Compound	Symmetry	Method	Highest zone-center phonon frequency of the computed cell [1/cm]
rock-salt CaO	Fm-3m, No. 225	rVV10	387.2